First-principles data

Task: estimate the revTPSS result for HfFeIrAl (space group F-43m) (on the lattice of HfFeIrIn).
Answer: net magnetic moment μ 0.00 Bohr magnetons per atom

Q: What does r2SCAN give for rhombohedral K3Ag3P2 (space group R-3m)?
A: The mass per unit volume is 3.953 g/cm^3, the average nearest-neighbor distance ⟨dNN⟩ is 2.810 Å, the length of lattice vector a is 5.932 Å, the cell length c is 20.80 Å and the average distance from P to its 3 nearest neighbors is 2.456 Å.

Task: estimate the r2SCAN result for ZrRhNiCu (space group Pmmm) (+4.5% uniaxial strain along [001], other dimensions held).
Answer: average nearest-neighbor distance ⟨dNN⟩ 2.656 Å, shortest bond length from Rh to its first coordination sphere 2.656 Å and maximum first-shell bond length around rhodium 2.852 Å

Q: What does r2SCAN give for B19 TiPt (+3.38% shear deformation between [100] and [010])?
A: The electronic DOS in a window of about ±0.2 eV centered on the Fermi energy is 0.870 states/eV per atom, the mean Fermi velocity ⟨vF⟩ is 3.651 10⁵ m/s, the strain energy is 3.988 meV per atom and the shear component of the stress tensor is 2.405 GPa.

Task: estimate the PBEsol result for Sr3SeTe2 (space group P-3m1).
Answer: direction-averaged hole mass mh (harmonic mean) 0.365 m0, G_VRH 23.89 GPa, VRH Young's modulus 59.40 GPa, elastic constant C11 68.11 GPa and elastic constant C12 19.90 GPa

Q: What does TASK give for orthorhombic ordered Ga0.4Al0.6P0.8As0.2 (space group Imm2) (at 4 GPa)?
A: The calculated minimum vertical band gap is 2.335 eV.

Task: estimate the PET-MAD-S 1.6 (machine-learned potential) result for BaGe3Si (space group I4mm) (remark: doubtful: it relaxed to a cell whose proportions differ from the given one's by over 8%).
Answer: G_VRH 9.60 GPa, VRH Young's modulus 26.97 GPa, elastic constant C11 78.39 GPa, elastic constant C12 47.10 GPa, elastic constant C13 37.06 GPa and elastic constant C33 48.60 GPa

Q: What does vdW-DF2 give for YAu2Sn (space group I4/mmm)?
A: The calculated bandgap is 0.00 eV.